Computed values

Formula	Symmetry	Case	Method	Remark	Dipolar ⁶³Cu hyperfine coupling A<sub>dip</sub> (A∥ = A<sub>iso</sub> + 2A_dip) [MHz]
monoclinic HfO<sub>2</sub>	P2<sub>1</sub>/c	defect pair of carbon incorporated on the oxygen sublattice and copper at an interstitial site, charge 0, spin 1/2, on the O site with 4 Hf at a mean 2.20 Å, about C1 symmetry, nucleus: Cu with 1 C at 1.87 Å, 2 O at 1.91 to 1.98 Å and 3 Hf at 2.59 to 2.72 Å, part of the defect, 1.87 Å from the atom with the most spin	PBEsol on HSE06 geometries	transition-metal guests' couplings missed their lab check; the orbital term is left out, and may be large	-48.4
diamond-cubic Ge	Fd-3m	Cu on Ge's site, at the measured lattice, charge 0, spin 1/2, about Cs symmetry, nucleus: Cu with 4 Ge at 2.30 to 2.38 Å, part of the defect and with the most spin	DD-PBE0 on HSE06 geometries	transition-metal guests' couplings missed their lab check; probably depends on the cell's size; sensitive to the k-mesh; rough, as it's sensitive to the k-mesh; the orbital term is left out, and may be large	31.0
alpha-quartz SiO2	P3221	S on O's site next to interstitial Cu, charge 0, spin 1/2, about C1 symmetry, nucleus: Cu with 2 O at 2.15 to 2.22 Å, 1 S at 2.22 Å and 1 Si at 2.26 Å, part of the defect and with the most spin	PBEsol on HSE06 geometries	transition-metal guests' couplings missed their lab check; this charge is never the stable one; the orbital term is left out, and may be large	62.4